{"compound": "InGaZnO4 in the amorphous state", "system": "O atom (neighbours Ga at 1.87 Å (which has 4 O), Ga at 1.92 Å (4 O), In at 2.11 Å (5 O); 2.56 Å from the defect) at an O vacancy (charge +2; the missing O was bonded to 2 In and 2 Ga; nearest metals Ga at 2.2 Å, In at 2.3 Å, Ga at 2.3 Å, In at 2.7 Å and Zn at 3.0 Å)", "method": "LAK on r2SCAN geometries", "remark": "such values missed their lab check; a learned potential made the glass; includes a lasting rearrangement of the glass", "C_Q (e²qQ/h) of ¹⁷O [MHz]": 6.18, "EFG asymmetry parameter η": 0.33}
{"compound": "EtI adsorbed on α-cristobalite SiO2(101) with 2.4 OSiMe3 and 2.4 OH per nm²", "system": "coverage 0.61 per nm², intact", "method": "HSE06-D3//r2SCAN+rVV10", "remark": "not checked against measurements; one of several forms of this termination", "E_ads (negative for stable adsorption) [eV]": -0.51}